Computed values

formula	symmetry	case	functional	result
Sr2Ta2O7 (strontium pyrotantalate)	Cmc21	+1.5% strain along the [010] axis, no transverse cell relaxation	PBEsol	E(ε) − E(0) 1.431 meV atom⁻¹; uniaxial stress (tension positive) 2.708 GPa
Mo1 Pd8	I4/mmm	-0.75% (001) biaxial strain	MEAM (force field)	E(ε) − E(0) 0.870 meV atom⁻¹; average of the two in-plane principal stresses (tension taken as positive) -1.273 GPa